In3CrO6 (space group P21/c); r2SCAN+U; mean Bader charge on indium atoms 1.94 e; mean Bader charge on chromium atoms 1.89 e; mean Bader charge on oxygen atoms -1.29 e
ScTa6Cl18 (space group R-3); r2SCAN; mean Bader charge on scandium atoms 2.03 e; mean Bader charge on tantalum atoms 1.51 e; mean Bader charge on chlorine atoms -0.62 e
Ba3La3MgTe8 (space group R-3m); r2SCAN+rVV10; mean Bader charge on barium atoms 1.37 e; mean Bader charge on lanthanum atoms 1.71 e; mean Bader charge on magnesium atoms 1.65 e; mean Bader charge on tellurium atoms -1.36 e
NaAg2AcF8 (space group I422); r2SCAN; mean Bader charge on sodium atoms 0.92 e; mean Bader charge on silver atoms 1.26 e; mean Bader charge on actinium atoms 2.50 e; mean Bader charge on fluorine atoms -0.74 e
YScSe2 (space group R-3m); r2SCAN; mean Bader charge on yttrium atoms 1.69 e; mean Bader charge on scandium atoms 1.57 e; mean Bader charge on selenium atoms -1.63 e
Li2MnI4 (space group I-42m); r2SCAN+U+rVV10; mean Bader charge on lithium atoms 0.90 e; mean Bader charge on manganese atoms 1.14 e; mean Bader charge on iodine atoms -0.73 e
Y2MgCu9 (space group R-3m); r2SCAN; mean Bader charge on yttrium atoms 1.52 e; mean Bader charge on magnesium atoms 1.57 e; mean Bader charge on copper atoms -0.51 e
ZnV2O6 (space group Amm2); r2SCAN; mean Bader charge on zinc atoms 1.46 e; mean Bader charge on vanadium atoms 2.30 e; mean Bader charge on oxygen atoms -1.01 e
Cs3PaSe3 (space group C2/m); r2SCAN+rVV10; mean Bader charge on cesium atoms 0.77 e; mean Bader charge on protactinium atoms 1.45 e; mean Bader charge on selenium atoms -1.26 e
CsKAu2Te2 (space group P-3m1); r2SCAN+rVV10; mean Bader charge on cesium atoms 0.76 e; mean Bader charge on potassium atoms 0.80 e; mean Bader charge on gold atoms -0.43 e; mean Bader charge on tellurium atoms -0.36 e
K3PrDy2S6 (space group C2/m); r2SCAN+rVV10; mean Bader charge on potassium atoms 0.80 e; mean Bader charge on praseodymium atoms 1.97 e; mean Bader charge on dysprosium atoms 1.97 e; mean Bader charge on sulfur atoms -1.39 e
VCr2Rh9 (space group P4/mmm); r2SCAN; mean Bader charge on vanadium atoms 1.30 e; mean Bader charge on chromium atoms 1.02 e; mean Bader charge on rhodium atoms -0.37 e
Ce2SCl4 (space group C2/c); r2SCAN+U; mean Bader charge on cerium atoms 2.07 e; mean Bader charge on sulfur atoms -1.20 e; mean Bader charge on chlorine atoms -0.73 e
VMo2Mn5B2 (space group P4/mbm); r2SCAN; mean Bader charge on vanadium atoms 0.70 e; mean Bader charge on molybdenum atoms 0.46 e; mean Bader charge on manganese atoms 0.08 e; mean Bader charge on boron atoms -1.00 e
SrZn2In5 (space group Immm); r2SCAN; mean Bader charge on strontium atoms 1.41 e; mean Bader charge on zinc atoms -0.29 e; mean Bader charge on indium atoms -0.17 e
Ag3Sn (space group P-6m2); r2SCAN; mean Bader charge on silver atoms -0.03 e; mean Bader charge on tin atoms 0.09 e
Cu6TiGeS8 (space group F-43m); r2SCAN; mean Bader charge on copper atoms 0.61 e; mean Bader charge on titanium atoms 1.77 e; mean Bader charge on germanium atoms 1.33 e; mean Bader charge on sulfur atoms -0.84 e
Rh2Zn6Ga (space group C2/m); r2SCAN; mean Bader charge on rhodium atoms -0.70 e; mean Bader charge on zinc atoms 0.16 e; mean Bader charge on gallium atoms 0.43 e
RbNaCd2Cl6 (space group C2/c); r2SCAN+rVV10; mean Bader charge on rubidium atoms 0.86 e; mean Bader charge on sodium atoms 0.89 e; mean Bader charge on cadmium atoms 1.18 e; mean Bader charge on chlorine atoms -0.69 e
Co2NiPdN (space group P4/mmm); r2SCAN; mean Bader charge on cobalt atoms 0.70 e; mean Bader charge on nickel atoms 0.47 e; mean Bader charge on palladium atoms -0.49 e; mean Bader charge on nitrogen atoms -1.37 e
Y2Mg3Ag2 (space group C2/m); r2SCAN; mean Bader charge on yttrium atoms 1.46 e; mean Bader charge on magnesium atoms 1.00 e; mean Bader charge on silver atoms -2.89 e
HfRuZn11 (space group C2/m); r2SCAN; mean Bader charge on hafnium atoms 1.53 e; mean Bader charge on ruthenium atoms -0.88 e; mean Bader charge on zinc atoms -0.06 e
YMn2AlC (space group Cmcm); r2SCAN; mean Bader charge on yttrium atoms 1.78 e; mean Bader charge on manganese atoms -0.36 e; mean Bader charge on aluminum atoms 0.55 e; mean Bader charge on carbon atoms -1.61 e
ZnAl2Se2S2 (space group Pm); r2SCAN; mean Bader charge on zinc atoms 0.86 e; mean Bader charge on aluminum atoms 2.29 e; mean Bader charge on selenium atoms -1.26 e; mean Bader charge on sulfur atoms -1.46 e
Nb3Mn (space group Immm); r2SCAN; mean Bader charge on niobium atoms 0.13 e; mean Bader charge on manganese atoms -0.40 e
Ca3BN3 (space group P63/m); r2SCAN; mean Bader charge on calcium atoms 1.43 e; mean Bader charge on boron atoms 2.08 e; mean Bader charge on nitrogen atoms -2.12 e
Pd8Bi2Sb (space group Immm); r2SCAN; mean Bader charge on palladium atoms -0.22 e; mean Bader charge on bismuth atoms 0.58 e; mean Bader charge on antimony atoms 0.60 e
LaMg2Ni (space group Cmcm); r2SCAN; mean Bader charge on lanthanum atoms 1.01 e; mean Bader charge on magnesium atoms 0.98 e; mean Bader charge on nickel atoms -2.89 e
CoAlOsO6 (space group P-31c); r2SCAN+U; mean Bader charge on cobalt atoms 1.54 e; mean Bader charge on aluminum atoms 2.59 e; mean Bader charge on osmium atoms 2.70 e; mean Bader charge on oxygen atoms -1.14 e
Ba6Zn2Ga (space group Immm); r2SCAN; mean Bader charge on barium atoms 0.83 e; mean Bader charge on zinc atoms -1.29 e; mean Bader charge on gallium atoms -2.00 e
MgNi2O4 (space group I41/amd); r2SCAN+U; mean Bader charge on magnesium atoms 1.75 e; mean Bader charge on nickel atoms 1.47 e; mean Bader charge on oxygen atoms -1.17 e
AgC2N5 (space group P21/c); r2SCAN; mean Bader charge on silver atoms 0.70 e; mean Bader charge on carbon atoms 1.07 e; mean Bader charge on nitrogen atoms -0.57 e